Simulation summary

Ga2TeS5 (space group P1) was studied in r2SCAN+rVV10, where its mh* along the lightest direction equals 1.05 m_e, its effective hole mass mh* along the direction of largest mass equals 10.52 m_e, its energy separation between the VBM and the opposite-spin valence band edge equals 0.00 eV and its vertical energy spacing from the valence band edge to the next band below equals 0.30 eV. Within r2SCAN+rVV10, SiTeS (space group P2₁/c) is found to have a mh* along the lightest direction of 1.53 m_e, an effective hole mass mh* along the direction of largest mass of 2.62 m_e, an energy separation between the VBM and the opposite-spin valence band edge of 0.00 eV and a vertical energy spacing from the valence band edge to the next band below of 0.19 eV. Within r2SCAN+rVV10, α-Ge₃N₄ is found to have a mh* along the lightest direction of 0.50 m_e, an effective hole mass mh* along the direction of largest mass of 45.79 m_e, an energy separation between the VBM and the opposite-spin valence band edge of 0.00 eV and a vertical energy spacing from the valence band edge to the next band below of 0.54 eV. Within r2SCAN+rVV10, KY₂AgS₄ (space group Cmcm) is found to have a mh* along the lightest direction of 0.38 m_e, an effective hole mass mh* along the direction of largest mass of 5.71 m_e, an energy separation between the VBM and the opposite-spin valence band edge of 0.00 eV and a vertical energy spacing from the valence band edge to the next band below of 0.24 eV. Within r2SCAN+rVV10, GeSeS (space group P2₁/c) is found to have a mh* along the lightest direction of 1.41 m_e, an effective hole mass mh* along the direction of largest mass of 5.77 m_e, an energy separation between the VBM and the opposite-spin valence band edge of 0.00 eV and a vertical energy spacing from the valence band edge to the next band below of 0.24 eV. Within r2SCAN+rVV10, LiSr2ReN4 (space group P21/m) is found to have a mh* along the lightest direction of 0.88 m_e, an effective hole mass mh* along the direction of largest mass of 8.03 m_e, an energy separation between the VBM and the opposite-spin valence band edge of 0.00 eV and a vertical energy spacing from the valence band edge to the next band below of 0.45 eV. Within r2SCAN+rVV10, NaTlS₃ (space group Cm) is found to have a mh* along the lightest direction of 1.33 m_e, an effective hole mass mh* along the direction of largest mass of 5.71 m_e, an energy separation between the VBM and the opposite-spin valence band edge of 0.00 eV and a vertical energy spacing from the valence band edge to the next band below of 1.06 eV. Within r2SCAN+rVV10, SrLaAuS3 (space group Cmcm) is found to have a mh* along the lightest direction of 0.74 m_e, an effective hole mass mh* along the direction of largest mass of 2.25 m_e, an energy separation between the VBM and the opposite-spin valence band edge of 0.00 eV and a vertical energy spacing from the valence band edge to the next band below of 0.04 eV. RaGaAlSe4 (space group P4/nbm) was studied in r2SCAN+rVV10, where its mh* along the lightest direction equals 1.03 m_e, its effective hole mass mh* along the direction of largest mass equals 1.20 m_e, its energy separation between the VBM and the opposite-spin valence band edge equals 0.00 eV and its vertical energy spacing from the valence band edge to the next band below equals 0.00 eV. Within r2SCAN+rVV10, CsLaCdS₃ (space group Cmcm) is found to have a mh* along the lightest direction of 1.77 m_e, an effective hole mass mh* along the direction of largest mass of 8.47 m_e, an energy separation between the VBM and the opposite-spin valence band edge of 0.00 eV and a vertical energy spacing from the valence band edge to the next band below of 0.07 eV. rock-salt ZnO was studied in r2SCAN+rVV10, where its mh* along the lightest direction equals 0.94 m_e, its effective hole mass mh* along the direction of largest mass equals 0.94 m_e, its energy separation between the VBM and the opposite-spin valence band edge equals 0.00 eV and its vertical energy spacing from the valence band edge to the next band below equals 0.00 eV. In experiments on ZnO (wurtzite, P63mc), the hole mass is 0.59 m_e (single value). alpha-MnMoO4 (space group C2/m) was studied in r2SCAN+U+rVV10, where its mh* along the lightest direction equals 2.67 m_e, its energy separation between the VBM and the opposite-spin valence band edge equals 0.00 eV and its vertical energy spacing from the valence band edge to the next band below equals 0.15 eV. ZnAlAsS (space group R3m) was studied in r2SCAN+rVV10, where its mh* along the lightest direction equals 0.38 m_e, its effective hole mass mh* along the direction of largest mass equals 2.39 m_e, its energy separation between the VBM and the opposite-spin valence band edge equals 0.00 eV and its vertical energy spacing from the valence band edge to the next band below equals 0.00 eV. Within r2SCAN+rVV10, α-Li₃BN₂ is found to have a mh* along the lightest direction of 1.00 m_e, an energy separation between the VBM and the opposite-spin valence band edge of 0.00 eV and a vertical energy spacing from the valence band edge to the next band below of 0.00 eV. BaY₂NiO₅ (space group Immm) was studied in r2SCAN+U+rVV10, where its mh* along the lightest direction equals 0.70 m_e, its effective hole mass mh* along the direction of largest mass equals 8.65 m_e, its energy separation between the VBM and the opposite-spin valence band edge equals 0.00 eV and its vertical energy spacing from the valence band edge to the next band below equals 0.58 eV. ordered KTe₀.₅S₁.₅ (space group P3̄) was studied in r2SCAN+rVV10, where its mh* along the lightest direction equals 1.60 m_e, its effective hole mass mh* along the direction of largest mass equals 2.51 m_e, its energy separation between the VBM and the opposite-spin valence band edge equals 0.00 eV and its vertical energy spacing from the valence band edge to the next band below equals 0.37 eV.